clean Si(100)-p(2×2) with buckled dimers, C atom (bonded to 3 H and Pt; C-Pt 2.10 Å) of intact adsorbed Pt(MeCp)Me3, coverage 0.85 per nm² by r2SCAN+rVV10 (remark: partly dissociated, with a bond stretched by over 18%; at best metastable, as a reacted form is lower) -> min. C-H bond distance 1.09 angstrom, longest C–H bond length 1.10 angstrom, height above the topmost non-hydrogen atom of the adsorbate-free surface 4.4 angstrom
clean Ru(0001) surface, C atom (bonded to 3 H and N; one of 6 alike) of intact adsorbed ZrCp(NMe2)3, coverage 0.99 per nm² by r2SCAN+rVV10 -> min. C-H bond distance 1.09 angstrom, longest C–H bond length 1.12 angstrom, internuclear distance of the carbon-nitrogen bond 1.46 angstrom, height above the topmost non-hydrogen atom of the adsorbate-free surface 2.7 angstrom
α-cristobalite SiO2(101) with 4.9 single silanols per nm², C atom (in C6H20HfLaN3O2; bonded to 3 H and N; one of 5 alike) of the adsorbed product of the step La-O-H* + Hf(NMe2)4 → La-O-Hf(NMe2)3* + HNMe2 (earlier: LaCp3 binds at O-H and loses Cp as CpH, then H2O replaces the grafted group's Cp with OH, releasing CpH (twice)), coverage 0.61 per nm² by r2SCAN+rVV10 (remark: the product may have lower forms) -> min. C-H bond distance 1.09 angstrom, longest C–H bond length 1.10 angstrom, internuclear distance of the carbon-nitrogen bond 1.45 angstrom, height above the topmost non-hydrogen atom of the adsorbate-free surface 2.9 angstrom
clean Ir(111) surface, C atom (in C4H10NSi; bonded to 2 H, N and C; one of 2 alike) of reacted SiH3(NEt2) (split into C4H10NSi (on Ir) and 3 × H (on Ir)), coverage 0.98 per nm² by r2SCAN+rVV10 (remark: other products may be lower) -> min. C-H bond distance 1.09 angstrom, longest C–H bond length 1.10 angstrom, internuclear distance of the carbon-nitrogen bond 1.47 angstrom, bond distance R(C–C) 1.52 angstrom, height above the topmost non-hydrogen atom of the adsorbate-free surface 4.0 angstrom
O(2×1)/Mo(110) with threefold-hollow adsorption at θ_O = 0.5, C atom (bonded to 2 H and 2 C; one of 2 alike) of intact adsorbed BuOH, coverage 0.89 per nm² by r2SCAN+rVV10 -> min. C-H bond distance 1.09 angstrom, longest C–H bond length 1.10 angstrom, bond distance R(C–C) 1.52 angstrom, height above the topmost non-hydrogen atom of the adsorbate-free surface 3.0 angstrom
amorphous HfO2 with 6.7 OH groups/nm², C atom (bonded to 3 H and N; one of 8 alike) of intact adsorbed Hf(NMe2)4, coverage 0.84 per nm² by r2SCAN+rVV10 (remark: one small patch, and a learned potential made the glass; at best metastable, as a reacted form is lower; a bond of the surface opens) -> min. C-H bond distance 1.09 angstrom, longest C–H bond length 1.10 angstrom, internuclear distance of the carbon-nitrogen bond 1.45 angstrom, height above the topmost non-hydrogen atom of the adsorbate-free surface 4.0 angstrom
pristine RuAl (110) facet, C atom (in C2H6N; bonded to 3 H and N) of reacted Sn(NMe2)4 (split into C6H18N3Sn (on Al and Ru) and C2H6N (on Al and Ru)), coverage 1.00 per nm² by r2SCAN+rVV10 (remark: other products may be lower) -> min. C-H bond distance 1.09 angstrom, longest C–H bond length 1.10 angstrom, internuclear distance of the carbon-nitrogen bond 1.47 angstrom, height above the topmost non-hydrogen atom of the adsorbate-free surface 2.8 angstrom
pristine surface of amorphous InGaZnO4, C atom (bonded to 3 H and N; one of 8 alike) of intact adsorbed Ti(NMe2)4, coverage 0.86 per nm² by r2SCAN+rVV10 (remark: one small patch, and a learned potential made the glass; at best metastable, as a reacted form is lower) -> min. C-H bond distance 1.09 angstrom, longest C–H bond length 1.10 angstrom, internuclear distance of the carbon-nitrogen bond 1.47 angstrom, height above the topmost non-hydrogen atom of the adsorbate-free surface 0.4 angstrom
bare NiAl(110), C atom (in CH3; bonded to 3 H, and to Al and 2 Ni of the surface) of reacted ZnMe2 (split into CH3Zn (on Al and Ni) and CH3 (on Al and Ni)), coverage 1.08 per nm² by r2SCAN+rVV10 (remark: other products may be lower) -> min. C-H bond distance 1.10 angstrom, longest C–H bond length 1.11 angstrom, r(C_ads–Al_surf) 2.17 angstrom, d_min(C_ads–Ni_surf) 2.23 angstrom, d_max(C–Ni_surf) 2.24 angstrom, height above the topmost non-hydrogen atom of the adsorbate-free surface 1.6 angstrom
clean monoclinic ZrO2(-111) slab, C atom (bonded to 3 H and N; one of 2 alike) of intact adsorbed SiMe3(NMe2), coverage 0.75 per nm² by r2SCAN+rVV10 -> min. C-H bond distance 1.09 angstrom, longest C–H bond length 1.10 angstrom, internuclear distance of the carbon-nitrogen bond 1.49 angstrom, height above the topmost non-hydrogen atom of the adsorbate-free surface 2.3 angstrom
β-Si3N4 (0001) with surface densities of 6.0 nm⁻² for NH2 and 6.0 nm⁻² for NH, C atom (in C7H13N2Zr; bonded to 3 H and N; one of 2 alike) of the adsorbed product of the step N-Zr(C5H5)(NMe2)2* + NH3 → N-Zr(C5H5)(NH2)(NMe2)* + HNMe2 (earlier: ZrCp(NMe2)3 binds at N-H and loses NMe2 as HNMe2), coverage 0.67 per nm² by r2SCAN+rVV10 (remark: the product may have lower forms) -> min. C-H bond distance 1.09 angstrom, longest C–H bond length 1.10 angstrom, internuclear distance of the carbon-nitrogen bond 1.45 angstrom, height above the topmost non-hydrogen atom of the adsorbate-free surface 3.3 angstrom
bare Rh(111), C atom (bonded to 3 H and Si; one of 2 alike) of intact adsorbed SiMe2(NMe2)2, coverage 1.01 per nm² by r2SCAN+rVV10 -> min. C-H bond distance 1.09 angstrom, longest C–H bond length 1.10 angstrom, internuclear distance of the carbon-silicon bond 1.85 angstrom, height above the topmost non-hydrogen atom of the adsorbate-free surface 3.2 angstrom